DFT results

Task: estimate the r2SCAN result for an N dangling bond (backed by two Si) near the interface of SiO2 on Si3N4 (model 2) (1.2 Å into the amorphous Si3N4 from interface 2) (remark: one site in one model; one charge is only metastable; the glass itself may hold the carrier; the same calculation in HSE06 missed its lab check).
Answer: transition level above valence band of amorphous Si3N4 (+1/0) -0.63 eV